Computed values

| Formula | System | Functional | Remark | Harmonic wavenumber [cm-1] |
|---|---|---|---|---|
| hydroxylated α-cristobalite SiO2(101) (single silanols, 4.9 OH/nm²) | gain peak (mostly the O-H stretch of OH bonded to Si) in the infrared difference spectrum (after less before, reacting groups only, field normal to the surface, 20 cm-1 line width) of the step O-Hf(C5H5)2Cl* + H2O → O-Hf(C5H5)2(OH)* + HCl (earlier: HfCp2Cl2 binds at O-H and loses Cl as HCl), cell area 1.6 nm² | r²SCAN+rVV10 | such values missed their lab check in r2SCAN+rVV10; the product may have lower forms | 3820 |